Calculated properties

Compound & Symmetry & System & Functional & Remark & K$_0$ [GPa] & measured \\
\hline
WVO$_4$ & I-4m2 & - & PET-OMat-S (machine-learned potential) & - & 166 & - \\
Sc$_2$BiAlO$_6$ & R3 & - & SevenNet-0 (machine-learned potential) & - & 152 & - \\
β-cobalt & - & - & MACE-MPA-0 (machine-learned potential) & - & 206 & bulk modulus 187 GPa (fcc) \\
KGaF4 & I-4m2 & - & DFT (PBE) & - & 18 & - \\
Pb$_4$S$_2$SeTe & P2/m & - & DFT (PBE) & - & 47 & - \\
Cs$_2$TeCl$_6$ (cesium tellurium chloride) & Fm-3m & - & DFT-LDA & - & 20 & - \\
Ni$_2$Fe$_2$N & P4/mmm & - & MACE-MPA-0 (machine-learned potential) & - & 179 & - \\
Sr$_2$InTaO$_6$ & P4/mmm & - & SevenNet-0+D3(BJ) (machine-learned potential) & - & 152 & - \\
LiCuO & Cmme & - & MACE-MPA-0 (machine-learned potential) & - & 71 & - \\
SrAsNO$_2$ & P4/mmm & - & MACE-MPA-0 (machine-learned potential) & - & 141 & - \\
TiNi$_2$Ag & Fm-3m & - & EAM (force field) & doubtful: the cell is unstable against strain in DFT & 123 & - \\
α-germanium & - & - & PW91 & - & 60 & bulk modulus 76.8 GPa \\
Ga$_3$PAsSb & Imm2 & - & r2SCAN+D3(BJ) & - & 71 & - \\
alpha-quartz silica & - & - & DFT (PBE) & - & 37 & bulk modulus 37 GPa (quartz, 298 K) \\
Al$_3$P$_2$Sb & Imm2 & at the lattice parameters of Ga$_3$P$_2$Sb & MACE-MPA-0 (machine-learned potential) & - & 77 & - \\
R8 silicon & - & - & DFT-LDA & - & 89 & bulk modulus 108 GPa (Si-XII (r8), pressure derivative fixed at 5, compression) \\
Ti$_2$GaAl & Cmmm & - & PET-OMat-S (machine-learned potential) & - & 109 & - \\
LaSc$_2$S$_4$Br & P4/mmm & - & PET-MAD-S 1.6 (machine-learned potential) & - & 54 & - \\
TiVSiGe & Pmm2 & - & SevenNet-l3i5 (machine-learned potential) & doubtful: it relaxed to a cell whose proportions differ from the given one's by over 8% & 153 & - \\
SnO (tin monoxide) & Fm-3m & - & rVV10 & - & 95 & SnO (P4/nmm): bulk modulus 35 GPa \\
TlAlPAs & Pmm2 & - & r2SCAN meta-GGA & - & 66 & - \\
wurtzite silicon carbide & - & hexagonal wurtzite as starting point & DFT (PBEsol) & - & 222 & SiC (β (cubic), F-43m): bulk modulus 224 GPa \\
MgZn$_5$O$_6$ & Cm & - & MACE-MPA-0 (machine-learned potential) & - & 129 & - \\
Nb$_4$AsP$_3$ & Cc & Cc ordered phase, 50% dissimilar pairs & PET-MAD-S 1.6 (machine-learned potential) & - & 167 & - \\